crystal, system, functional, remark, desorption energy of the gaseous product [eV]
hydroxylated α-cristobalite SiO2(101) surface with a single-silanol density of 4.9 OH/nm², "etch step (*O)2(*S)SiF + HF(g) + NH3(g) → (*O)(*S)SiF2 + *OH + NH3(g) (HF breaking the Si-O back bond, with NH3 as the proton's relay; S in place of one of the site's O neighbours), 1.63 nm² surface cell", ωB97M-V//r2SCAN+rVV10, not checked against measurements; a better way to the gas may need less; the product is barely a minimum, 0.49